Computed values

SrLa₂S₂F₄ (I4/mmm), (100) slab, 4.0 Å film; PBEsol; calculated electronic band gap 3.38 eV